DFT results

L21 NbRu₂Al / DFT (PBEsol) / D(E) averaged from about 0.2 eV below to about 0.2 eV above EF 0.083 states/eV per atom
HfVTe₄ (P2/m), 2D form, N = 2 layers / PBE+D3(BJ) / mean nearest-neighbour distance 2.759 angstrom / height difference Δz between the highest and lowest atoms 10.12 angstrom / avg. interlayer spacing 6.500 angstrom
NiPdGe₂ (Pmn2₁), (100) surface plane, slab thickness = 5.3 Å / DFT (PBE) / D(E) averaged from about 0.2 eV below to about 0.2 eV above EF 0.430 states/eV per atom
BaSrSn₂O₄ (P2₁) / DFT (PBEsol) / average distance d_avg from Ba to the 6 nearest atoms 2.747 angstrom / average distance d_avg from Sr to the 6 nearest atoms 2.731 angstrom